Ti3SiC2 (space group P63/mmc), Cr on Ti's site, the lowest of the inequivalent sites | PBEsol on r2SCAN geometries | local magnetic moment on Cr 0 μB
Ti2N (space group P42/mnm), Cr migration by the vacancy mechanism, on Ti's site, paired with a vacancy of Ti | optB86b-vdW on r2SCAN geometries | magnetic moment of Cr in the lowest-energy state 0 μB
Hf (space group P6₃/mmc, #194), chromium diffusing interstitially | r2SCAN | magnetic moment of Cr in the lowest-energy state 1.32 μB | defect-induced volume change upon relaxation, lowest-energy state 14.6 Å³ | shortest Cr-Hf distance in the lowest-energy state 2.27 Å